heavily molybdenum-doped β-Ga2O3 (C2/m) with dopants occupying 4.17% of the gallium sites (1.6×10²¹ atoms/cm³), periodically repeated neutral dopants, site with 6 O neighbors, r2SCAN lattice constants of the pristine host, no SOC by LAK on r²SCAN geometries (remark: not checked against measurements) => calculated mean energy of the second-lowest majority-spin Mo d level in the gap (above the valence band edge) 2.62 eV, calculated bottom of the second-lowest majority-spin Mo d level in the gap (above the valence band edge) 2.55 eV, calculated top of the second-lowest majority-spin Mo d level in the gap (above the valence band edge) 2.67 eV, filling of the second-lowest majority-spin Mo d level in the gap 100 %, share on Mo of the second-lowest majority-spin Mo d level in the gap 79 %